First-principles data

silicon-containing Σ = 3 (111)[1-10] symmetrical tilt (coherent twin) boundary in face-centred cubic Al, solute coverage 1.21 atoms/nm² / GGA-PBEsol (remark: the same calculation in r2SCAN missed its lab check; the solute's site lies off the boundary plane) / segregation energy at the most stable site, relative to the most stable site in bulk Al (negative = bound) -0.02 eV